(101) surface of α-cristobalite SiO2 with 4.9 Q³ silanols/nm², band of the torsion of OH bonded to Si (mixed with the bend of OH bonded to Si; one mode per cell) at the reacting site after the step O-HfI3* + NH3 → O-HfI2(NH2)* + HI (earlier: HfI4 binds at O-H and loses I as HI), in-plane cell area of 1.6 nm²
functional: rev-vdW-DF2
remark: not checked against measurements; the product may have lower forms
per-cell infrared absorption intensity for light polarized normal to the surface: 0.5 km/mol